Simulation summary

Crystal & Symmetry & Theory & Net moment [μB per atom] \\
\hline
orthorhombic Mn$_2$Al$_4$Si$_5$O$_{18}$ & Cccm & r²SCAN+U & 0.0 \\